Calculations on Cs₄KClI₄ (space group Immm) with r2SCAN meta-GGA (remark: doubtful: the cell and its end members may not have kept one structure) yield an E_mix (ref. Cs₅ClI₄ and K₅ClI₄, both Immm) of 8.104 meV/atom.

With DFT (PBEsol), we obtain for Cs₂K₃ClI₄ (space group Immm) (remark: doubtful: the cell and its end members may not have kept one structure) an E_mix (ref. Cs₅ClI₄ and K₅ClI₄, both Immm) of 12.44 meV/atom.